| Crystal | Symmetry | Case | Theory | Remark | Result |
|---|---|---|---|---|---|
| clean bixbyite In2O3(111) surface | - | Cl atom (in Cl3Hf; bonded to Hf, and to In of the surface) of the adsorbed product of the step HfCl4 → HfCl3* + Cl*, at a coverage of 0.56/nm² | r2SCAN on r2SCAN+rVV10 geometries | the product may have lower forms | net Bader charge of the chlorine atom in the ground state -0.69 e; Bader charge on Cl in the core-hole state, including the charge of the hole 0.03 e; adsorbate Bader electron gain in the core-hole state (overstates charge transfer) 0.23 |
| bare Cu(111) | - | full inhibitor layer of methanesulfonic acid (bound by MeSO3H → CH3SO3* + ½ H2), 1.48 nm² cell, 5.4 molecules per nm² | rev-vdW-DF2//r2SCAN+rVV10 | r2SCAN+rVV10 missed its lab check on layers' densities and losses | mean energy of reaction per molecule -0.82 eV; ΔE for re-adding the most weakly bound molecule to the layer -0.65 eV |
| gas-phase reaction GaH2(SMe) → GaH + MeSH | - | - | PBE0-D3(BJ) | not checked against measurements | one-step enthalpy of the transition state relative to the reactants at 298 K 209.3 kJ mol⁻¹; single-step entropy of activation, ΔS‡, at 298 K and 1 bar 0 J/(mol K) |
| amorphous Ga2O3 | - | O atom (of a hydroxyl; neighbours Ga at 1.88 Å (which has 4 O), Ga at 1.99 Å (5 O); H at 0.983 Å; 0.98 Å from the defect) at interstitial H (charge +1; as a hydroxyl; nearest metals Ga at 2.4 Å, Ga at 2.5 Å, Ga at 2.7 Å, Ga at 3.1 Å and Ga at 3.3 Å), 1 eV broadening, energy scale calibrated to ZnO's measured peak | r2SCAN with half a core hole | such values missed their lab check; a learned potential made the glass; includes a lasting rearrangement of the glass | O K-edge absorption threshold (taken at a cross-section of 0.25 Mb) 534.42 eV; spectral centroid E_c of the oxygen K-edge absorption in the range 528 to 548 eV 540.57 eV; energy of the 1st of 3 peaks in the oxygen K-edge X-ray absorption spectrum 536.8 eV; energy position of oxygen K-edge XANES peak 2 of 3 540.2 eV; hν at O K-edge XAS peak 3 of 3 542.4 eV |
| gas-phase dissociative electron attachment e⁻ + tBuCOOH → (CH3)3CCO2 + H⁻ | - | parent molecule: pivalic acid | B2GP-PLYP-D3(BJ)//ωB97X-D3(BJ) | not checked against measurements | thermochemical onset at 0 K 4.01 eV |
| amorphous Ga-Zn oxide (Ga:Zn = 1:1) | - | Ga atom (neighbours O at 1.87, 1.91, 1.92, 2.01 and 2.06 Å; nearest metal Ga at 3.11 Å; 3.82 Å from the defect) at interstitial H (charge 0; as H on metal; nearest metals Zn at 1.8 Å, Ga at 2.6 Å, Ga at 2.7 Å, Ga at 2.8 Å and Ga at 2.9 Å) | LAK on r2SCAN geometries | a learned potential made the glass; this form is never the stable one in HSE06 | integrated s spin density within the atom's PAW sphere -0.001 electrons; l = 1 projected spin population in the atom's PAW augmentation sphere -0.001 electrons; net spin of d character in the atom's projector augmented-wave sphere 0.001 electrons |
| surface step H2* + O* → OH* + H* over Al-terminated RuAl(100) | - | - | r2SCAN+rVV10//rev-vdW-DF2 | the same calculation in rev-vdW-DF2 missed its lab check | activation energy E_a (reference: reactants adsorbed separately) 0.17 eV |
| CuS2 | Pnnm | - | DFT-PBEsol | - | a 4.6493 angstrom; unit-cell parameter b 5.7371 angstrom; c lattice constant 3.5483 angstrom |
| homogeneous gas reaction in which WF6 and AlH(CH3)2 swap ligands to yield WHF5 and Al(CH3)2F | - | - | CCSD(T)//ωB97X-D3(BJ) | not checked against measurements; its basis overbinds saddles with such heavy atoms, so the barrier is probably too low | TS enthalpy at 298 K relative to separated reactants (singlet pathway, step 1 of 2) 0.0 kJ mol⁻¹ |
| peroxo species hosting self-trapped holes (charge state +2) in reduced-density a-InGaZnO4 (5.24 g/cm³) | - | E_F at the conduction band minimum, pristine-film reference, on atoms within a few Å of an O site with states at the VBM (original first shell: 1 Ga at 1.81 Å, 2 Zn at 1.93 and 1.95 Å) | DD-PBE0 | a learned potential made the glass; not checked against measurements, and a related check on crystals missed; one site in one model | charged-state formation energy (q = +2) 5.12 eV |
| amorphous In-Zn oxide (In:Zn = 1:2) | - | Zn atom (with a share of the trapped electrons; neighbours O at 1.95, 2.03 and 2.06 Å; nearest metal In at 2.62 Å; 2.6 Å from the defect) at interstitial H (charge -1; as a hydroxyl; nearest metals Zn at 2.5 Å, Zn at 2.5 Å, Zn at 2.6 Å, Zn at 2.6 Å and In at 2.7 Å) | LAK on r2SCAN geometries | such values missed their lab check; a learned potential made the glass; it may ionize in a larger cell; metals trap two of the electrons, and in HSE06 such forms are almost never as stable as charge +1 | ⁶⁷Zn quadrupolar coupling constant C_Q 18.7 MHz; EFG asymmetry parameter η 0.79 |
| 3C-SiC | F-43m | Cl on C's site, charge +1, no free-carrier scattering, 1e20 defects/cm³ | HSE06 (partly with r2SCAN force constants) + T-matrix and Boltzmann transport | the same calculation in r2SCAN missed its lab check on dopants that give free carriers; the defect's scattering is probably a little low; may not be converged in the phonon mesh; from a small supercell, whose images affect the defect strongly | reduction in lattice thermal conductivity at 300 K 55 %; increase in thermal resistivity at 300 K 2.2 m K/kW |
| amorphous SiO2 surface with 4.1 OH groups per nm² | - | band of the wag of CH2 bonded to C and N (mixed with the umbrella of CH3 bonded to C; 3 modes per cell) at the reacting site after the step O-H* + Hf(NEtMe)4 → O-Hf(NEtMe)3* + HNEtMe, 1.5 nm² per periodic cell | r2SCAN+rVV10 | one small patch, and a learned potential made the glass; the product may have lower forms | share of the assigned vibration in the band 57 % |
| rock-salt-structured MgO with Mg-site Be substitution (1 in 16 f.u.) | - | (111) film clamped to the lattice of VN, space group Cm, pseudocubic axes a ≤ b ≤ c | DFT-PBEsol | the same calculation in r2SCAN+rVV10 missed its lab check; r2SCAN+rVV10 missed a lab check of how strain shifts anatase's soft mode | frequency of the a-polarised soft phonon 471 cm-1; soft-mode wavenumber along b 471 cm-1; polar soft-mode frequency ω_SM along c 380 cm-1; soft-mode fraction of the ionic dielectric tensor component ε_ion,aa 0.16; soft-mode fraction of the ionic dielectric constant along b 0.16; soft-mode fraction of the ionic dielectric constant along c 0.11 |
| Hf(NMe2)4 adsorbed on fluorinated rutile TiO2(110), with 5.2 terminal F and 5.2 bridging F per nm² | - | molecular adsorbate, areal density 0.87 nm⁻² | r2SCAN+rVV10 | the gap nearly closes, so it's sensitive to the cell and method; the surface is metastable, as it has a lower form; at best metastable, as a reacted form is lower in r2SCAN+rVV10 | Bader net charge on the adsorbed molecule or its fragments 1.72 e; vacuum level shift upon adsorption -3.06 eV; absolute Hirshfeld spin moment of the adsorbate 1.98 Bohr magnetons |
| aqueous Si-Si hydrolysis in SiGe modeled as the SiH2(OH)-Si(SiH3)2GeH3 cluster | - | direct mechanism in pure water, no adduct, 3 extra explicit H2O | ωB97M-V/SMD//B3LYP-D4 | this method missed its lab check | Gibbs free energy of the reactant complex relative to the separated reactants at 25 °C 16.4 kJ mol⁻¹; G_TS1 − ΣG(isolated reactants) at 25 °C (forming Si–O and breaking Si–Si with H transfer) 77.0 kJ mol⁻¹; ΔG(separated reactants → intermediate) at 25 °C, with the bond cleaved and a new substituent on the central atom 49.2 kJ mol⁻¹; TS2 free energy referenced to the free reactants (H-transfer step, T = 25 °C) 52.9 kJ mol⁻¹; Gibbs energy ΔG of the post-reactive complex relative to the reactants at infinite separation (25 °C) -76.2 kJ mol⁻¹ |
| diamond cubic Si | Fd-3m | Ni on Si's site, net spin 1 μB at charge +1 and 0 μB at charge 0 | DD-r2SCAN | the spin is unsure; a lower electronic state was found; such values missed their lab check | Franck–Condon relaxation energy in charge state +1 after a vertical transition from charge state 0 0.12 eV; S_HR in charge state +1, from the geometry of charge state 0 10; energy of the effective phonon mode at charge +1, 1D configuration coordinate for the +1/0 transition 12 meV; Franck–Condon relaxation energy in charge state 0 after a vertical transition from charge state +1 0.13 eV; S_HR in charge state 0, from the geometry of charge state +1 8.1; energy of the effective phonon mode at charge 0, 1D configuration coordinate for the +1/0 transition 16 meV |
| Al-doped anatase TiO2 with 2 Al substituting for Ti and 1 oxygen vacancy per 24 formula units | - | most stable configuration found, cell and ions fully relaxed, P2/m symmetry, ideal anatase axes (a ≤ b) | DFT (LDA) | not checked against measurements | a 3.710 angstrom; unit cell parameter b 3.768 angstrom; c lattice parameter 9.515 angstrom; V/f.u. 33.25 Å3; largest cell-angle deviation Δθ_max from 90° 0.3 degrees |
| La-doped polar orthorhombic Hf0.5Zr0.5O2 (Pca2₁) with La on 6.25% of cation sites and charge-compensating vacancies on 1.56% of O sites | - | (111)-oriented film, ε = +3% (biaxial), one Hf15Zr15La2O63 special quasirandom structure, monodomain, x1 along the long cell axis, x3 along P referenced to fluorite | r2SCAN+rVV10 | - | clamped-ion e33 0.53 C m⁻²; ionic contribution to the piezoelectric coefficient e33 -2.83 C m⁻²; frozen-ion elastic constant C33 401 GPa |
| gas-phase dissociative ionization e⁻ + CpH → Cp + H⁺ + 2 e⁻ | - | parent molecule: cyclopentadiene | B2GP-PLYP-D3(BJ)//ωB97X-D3(BJ) | this method's mean absolute error is over its lab check's limit | thermochemical onset at 0 K 16.98 eV |
| unimolecular gas-phase decomposition of IrF3(NH2) to IrF3 + NH2 | - | - | PBE0-D3(BJ)//ωB97X-D3(BJ) | not checked against measurements | D_0 3.19 eV |
| atomic H adlayer on Si-terminated CoSi2(111) | - | slab cell with a surface area of 1.12 nm² | r2SCAN+rVV10//rev-vdW-DF2 | not checked against measurements | integral formation energy per adsorbate at 21.5 nm⁻², referred to gaseous H2 -0.19 eV; integral formation energy per adsorbate at 23.3 nm⁻², referred to gaseous H2 -0.13 eV |
| dissociation of Al(CH3CH(CH2)CH3)(Me-amd)* into Al(Me-amd)* and CH3CH(CH2)CH3* on Al/Ni-terminated NiAl(110) | - | Me-amd: N,N'-dimethylacetamidinate | RPBE//rev-vdW-DF2 | - | forward barrier E_a,fwd, referenced to the adsorbed reactant 0.78 eV |
| Zr5Sn3 | P63/mcm | r2SCAN-relaxed structure | HSE06 + Boltzmann transport with a constant mean free path | the same calculation in r2SCAN missed its lab check | effective carrier density derived from the magnitude of the averaged Hall coefficient at 295 K 0.984 ×10²² cm⁻³; ratio of Hall mobility to mean free path (in nm) at 295 K 2.08 cm2/V·s |
| wurtzite AlN | P63mc | Ti on Al's site, neutral, 1 unpaired electron, averaged over directions | r2SCAN + T-matrix and Boltzmann transport | this method missed its lab check; leaves out scattering by the defect's spin or reorientation | number density of defects degrading the 300 K lattice thermal conductivity by 10% 4.7e+18 per cm³; number density of defects degrading the 300 K lattice thermal conductivity by 50% 8.7e+19 per cm³ |
| wurtzite ZnO containing 50 at.% beryllium relative to total cations | - | zero pressure, one Zn24Be24O48 SQS, single-domain state | hybrid DFT (HSE06) | not checked against measurements | elastic stiffness C11 263 GPa; elastic stiffness C12 119 GPa; elastic stiffness C13 108 GPa; elastic stiffness C33 182 GPa; elastic stiffness C44 71 GPa |
| amorphous SiOCN with 11% H (modelled as Si40O40N18C10H14) | - | one He atom | rev-vdW-DF2 on r2SCAN+rVV10 geometries | not checked against measurements; the glass is a bond-switching model | insertion energy at the most favorable site (from the gas phase, negative when bound, median across 5 cells) -0.06 eV |
| gaseous NbH⁺ | - | quartet, cation of: niobium monohydride | ωB97X-D3(BJ) | - | Hirshfeld charge of the niobium atom 1.13 e; Hirshfeld charge of the hydrogen atom -0.13 e; net Hirshfeld spin population at the Nb site 2.97; net Hirshfeld spin population at the H site 0.03 |
| bare W(110) surface | - | ordered monolayer of the thiol C2H6S (R-SH → RS* + ½ H2, R = ethyl), 1-molecule cell, 3.54 molecules/nm² | rev-vdW-DF2 | not checked against measurements | ΔE_rxn per molecule (vs uncoated surface + gas, negative if favourable) -2.57 eV; ΔE_rxn per unit area (vs uncoated surface + gas, negative if exothermic) -9.1 eV/nm²; work function of the unfunctionalized surface 5.07 eV |
| one Cs adatom on Stone-Wales-defective free-standing graphene | - | transition-state structure for through-plane migration across the sheet | r2SCAN+rVV10 | the atom heals the defect | distance from the sheet's mid-plane 0.06 angstrom; net atomic charge of Cs from Bader analysis 0.85 e; Hirshfeld magnetic moment of Cs 0.01 Bohr magnetons; total magnetization 1 Bohr magnetons; shortest Cs-C distance 2.38 angstrom; sheet deformation energy 11.68 eV |
| B_Si in TaSi2(10-12) (Si-terminated, top-plane site) | - | - | rev-vdW-DF2 | this method missed its lab check on pure metals | substitution energy of B for Si (B referenced to gas-phase BH3 minus 3/2 H2, Si to solid Si) 0.26 eV; energy change on moving the impurity to this site from an equivalent site 4.2 Å below the surface -0.15 eV |
| gaseous SiMeBr3⁻ | - | doublet, anion of: tribromo(methyl)silane | ωB97X-D3(BJ) | - | zero-point energy 1.088 eV; minimum harmonic frequency ω_min 55 cm-1; highest vibrational frequency in the harmonic approximation 3165 cm-1 |